CoZr2 (space group I4/mmm, No. 139)
functional: WC
net magnetic moment: 0.23 μB/atom

ScGaAl2N4 (space group Cmmm)
functional: PET-OMat-S (machine-learned potential)
formation energy: -1.04 eV/atom

SrAg2P2 (space group I4/mmm)
functional: DFT (r2SCAN)
density: 6.027 g/cm³
mean distance to the nearest neighbour: 2.631 Å
lattice constant a: 4.323 Å
lattice constant c: 10.77 Å
mean distance from the Ag site to its 4 nearest neighbours: 2.660 Å

Al2W3TaTi4 (space group P4mm, No. 99)
functional: DFT (PBEsol)
calculated band gap: 0.00 eV

AuBiS2 (space group R-3m), +1.5% biaxial strain in the (0001) plane, other dimensions held
functional: hybrid DFT (HSE06)
lowest optical phonon at the zone centre (negative if imaginary): 32.28 cm⁻¹

Hf4RuCo (space group I422)
functional: DFT (r2SCAN)
remark: doubtful
volume: 18.8 Å³/atom

ScAu2Sn (space group I4/mmm)
functional: DFT (r2SCAN)
formation energy: -0.58 eV/atom

Mg6SeTe5 (space group R3), +1% biaxial strain in the (10-10) plane
functional: PET-OMat-S (machine-learned potential)
energy relative to the unstrained cell: 1.222 meV/atom
mean in-plane stress, positive in tension: 0.577 GPa

Hf4N2AsSb (space group P-6m2, No. 187)
functional: DFT (PBEsol)
volume: 15.7 Å³/atom

Sn3SrSe4 (space group Pm-3m, No. 221)
functional: DFT (LDA)
elastic Debye temperature: 243.9 K

GeTl2Se2O8 (space group R-3m, No. 166)
functional: SevenNet-l3i5 (machine-learned potential)
elastic constant C11: 36.26 GPa
elastic constant C12: 43.44 GPa
elastic constant C13: 9.24 GPa
elastic constant C33: 21.60 GPa
elastic constant C44: -8.25 GPa

MoN2 (space group P6_3/mmc, No. 194), external pressure of 10 GPa
functional: GLLB-SC
calculated smallest direct gap: 1.792 eV

CuCd5 (space group P-3m1, No. 164)
functional: LDA (VWN)
density of states within about 0.2 eV of the Fermi level: 0.302 states/eV per atom

Ga2ZrHf5N2 (space group Amm2, No. 38)
functional: r²SCAN+SOC
density of states within about 0.2 eV of the Fermi level: 0.478 states/eV per atom

RuW4Ta2 (space group R-3m, No. 166)
functional: r²SCAN+SOC
density of states within about 0.2 eV of the Fermi level: 0.500 states/eV per atom

Hf6CNO (space group P312, No. 149), -4.5% axial strain along [1-100] at fixed cross-section
functional: DFT (r2SCAN)
remark: without LO-TO splitting
highest zone-center phonon frequency: 646 cm-1

SnCuHf2 (space group P4/mmm, No. 123)
functional: HSE12s
remark: without LO-TO splitting
highest zone-center phonon frequency: 191 cm-1

Ca2K3F7 (space group I4/mmm, No. 139)
functional: DFT (PBEsol)
formation energy: -3.31 eV/atom

InMgZr2 (space group Cmmm, No. 65)
functional: DFT (PBEsol)
bulk modulus: 89 GPa

Cu4Cs4Te3Se (space group Cm, No. 8), -3% strain applied along the [100] axis
functional: optB86b-vdW
calculated smallest direct gap: 1.643 eV

La3O4Br (space group P4/mmm, No. 123), lattice parameters set to Ac3O4Br values
functional: HISS
calculated band gap: 4.56 eV

RhLiTe2 (space group P-3m1, No. 164)
functional: DFT (PBEsol)
lowest optical phonon at the zone centre (negative if imaginary): 134.4 cm⁻¹

Al3N2P (space group Imm2, No. 44), (001) plane strained biaxially by +0.8%
functional: DFT (r2SCAN)
remark: without LO-TO splitting
highest zone-center phonon frequency: 661 cm-1

SnGe3SeTe3 (space group Pm, No. 6), (001) plane strained biaxially by -1.5%
functional: r²SCAN+rVV10
remark: doubtful: the gap is so narrow that the bands may be crossed or inverted
calculated smallest direct gap: 0.441 eV